Simulation summary

r2SCAN predicts that CrSi11O25 (space group P2) has a formation enthalpy of -2.81 eV atom⁻¹.